First-principles data

| Compound | Symmetry | Case | Theory | N(E) within ~0.4 eV of E_F [states/eV per atom] |
|---|---|---|---|---|
| Sc6InAl5 | C2/m | Si substituting for Al (site 3 of 3), 1 in 10 | r²SCAN | 0.593 |
| orthorhombic W₃GeSi₅ | Fmm2 | neutral Ge(W) (next to 3 Ge and 7 Si), 27-atom cell | vdW-DF2 | 0.230 |